Computed values

According to r2SCAN meta-GGA, Cl substituting for Te (8-fold site) in Tl4PbTe3 [I4/mcm] (1 in 12) (remark: doubtful) has a substitution energy of -0.60 eV.

According to DFT-LDA, a Pb atom occupying an Al lattice site (site 6 of 6) in Al6PAsSb4 [P1] (1 out of 24) (remark: doubtful: it includes the strain energy of another functional's geometry) has a substitution energy of 1.57 eV.